Calculated properties

1. intermediate in the aqueous cleavage of the Si-F bond of Si(OH)3-F by OH⁻, no further explicit waters, etchant at 1 mol/L, associative path; at this point: adduct: ωB97M-V/SMD//B3LYP-D4 Si-F Wiberg bond order (bond to the leaving group) 0.44, intrinsic atomic orbital charge on the central Si 1.91 e, intrinsic atomic orbital charge on the leaving F -0.68 e
2. first intermediate in the aqueous cleavage of the Si-Si bond of SiH2(OH)-Si(SiH3)2GeH3 (a cluster model of SiGe) by HF2⁻, 3 further explicit waters, etchant at 1 mol/L, associative path; at this point: adduct: ωB97M-V/SMD//B3LYP-D4 Si-F Wiberg bond order (new bond) 0.35